{"compound": "MgNd₂Ni₂", "space_group": "P4/mbm", "method": "DFT-HSE06", "electronic density of states near the Fermi level (within about 0.2 eV) [states/eV per atom]": 0.559, "spin polarisation near the Fermi level [%]": 2.85, "maximum spin magnetic moment on a single atom [μB]": 3.058}
{"compound": "BaNiSi", "space_group": "P4/nmm", "system": "(100) surface, 8.0 Å film", "method": "MACE-MPA-0 (machine-learned potential)", "specific surface energy [J/m2]": 0.61}
{"compound": "Hf3Ti4C7", "space_group": "R-3m", "method": "DFT-PBEsol", "compression modulus [GPa]": 255}
{"compound": "TiIrCoSi", "space_group": "F-43m", "system": "(110) surface, 4.2 Å film", "method": "DFT-r2SCAN", "remark": "not the ground state", "specific surface energy [J/m2]": 2.07}
{"compound": "IrMg₃Pt₂Y₃(10-10)", "space_group": "P-62m", "system": "slab thickness = 6.3 Å", "method": "DFT-PBEsol", "work function φ [eV]": 3.36}
{"compound": "CoIn4", "space_group": "Pm-3m", "method": "DFT-HSE06", "volume [Å3/atom]": 24.2}
{"compound": "Ga₄La₂ScZn₃", "space_group": "C222", "system": "Ag-for-Zn substitution (Ag_Zn) (4-fold site), 1 out of 9", "method": "DFT-r2SCAN", "substitution energy [eV]": 0.26}
{"compound": "Al₆BaRh", "space_group": "P4/mmm", "system": "neutral native Rh interstitial (Rhᵢ), calculated in a cell of 32 atoms", "method": "r²SCAN+SOC", "electronic density of states near the Fermi level (within about 0.4 eV) [states/eV per atom]": 0.376}